Computed values

Within r²SCAN+SOC, hole-type charge carriers in La2MgGeO6 (space group R-3) is found to have a Seebeck coefficient at 600 K (doping 1e+18 per cm³) of 830 μV/K, a Seebeck coefficient at 600 K (doping 1e+19 per cm³) of 632 μV/K, a Seebeck coefficient at 600 K (doping 1e+20 per cm³) of 434 μV/K and a Seebeck coefficient at 600 K (doping 1e+21 per cm³) of 235 μV/K.

Within r²SCAN+SOC, mobile electrons in PbLa3VO8 (space group Cmcm) is found to have a Seebeck coefficient at 600 K (doping 1e+18 per cm³) of -784 μV/K, a Seebeck coefficient at 600 K (doping 1e+19 per cm³) of -585 μV/K, a Seebeck coefficient at 600 K (doping 1e+20 per cm³) of -386 μV/K and a Seebeck coefficient at 600 K (doping 1e+21 per cm³) of -186 μV/K.

Electrons in YIr4B4 (space group P42/n) was studied in r²SCAN+SOC (remark: The undoped crystal's own electrons and holes change the coefficient by 10 μV/K or more up to 10²¹ per cm³ at 300 K, up to 10²¹ at 600 K and up to 10²¹ at 900 K, and the second set's often at heavier doping and lower temperature too. Those values, of which some even have their sign reversed, hang on the overlap, and on giving electrons and holes the same relaxation time. r2SCAN can close a real gap. HSE06 gives these bands no gap), where its Seebeck coefficient at 600 K (doping 1e+18 per cm³) equals 10 μV/K, its Seebeck coefficient at 600 K (doping 1e+19 per cm³) equals 10 μV/K, its Seebeck coefficient at 600 K (doping 1e+20 per cm³) equals 10 μV/K and its Seebeck coefficient at 600 K (doping 1e+21 per cm³) equals 11 μV/K.

Mobile electrons in Ba2MgC6O6N6 (space group R-3) was studied in r²SCAN+SOC, where its Seebeck coefficient at 600 K (doping 1e+18 per cm³) equals -746 μV/K, its Seebeck coefficient at 600 K (doping 1e+19 per cm³) equals -547 μV/K, its Seebeck coefficient at 600 K (doping 1e+20 per cm³) equals -350 μV/K and its Seebeck coefficient at 600 K (doping 1e+21 per cm³) equals -159 μV/K.

Within HSE06+SOC, electrons in CaLa2S2F4 (space group I4/mmm) is found to have a Seebeck coefficient at 600 K (doping 1e+18 per cm³) of -521 μV/K, a Seebeck coefficient at 600 K (doping 1e+19 per cm³) of -325 μV/K and a Seebeck coefficient at 600 K (doping 1e+20 per cm³) of -142 μV/K.

Within HSE06+SOC, mobile electrons in olivine-type lithium magnesium phosphate is found to have a Seebeck coefficient at 600 K (doping 1e+18 per cm³) of -496 μV/K, a Seebeck coefficient at 600 K (doping 1e+19 per cm³) of -300 μV/K and a Seebeck coefficient at 600 K (doping 1e+20 per cm³) of -126 μV/K.

Within r²SCAN+SOC, mobile electrons in Ca4GeN4 (space group P21/c) is found to have a Seebeck coefficient at 600 K (doping 1e+18 per cm³) of -467 μV/K, a Seebeck coefficient at 600 K (doping 1e+19 per cm³) of -273 μV/K and a Seebeck coefficient at 600 K (doping 1e+20 per cm³) of -109 μV/K.

Within HSE06+SOC, mobile electrons in CaBi2O6 (space group P42/mnm) is found to have a Seebeck coefficient at 600 K (doping 1e+18 per cm³) of -419 μV/K, a Seebeck coefficient at 600 K (doping 1e+19 per cm³) of -228 μV/K and a Seebeck coefficient at 600 K (doping 1e+20 per cm³) of -80 μV/K.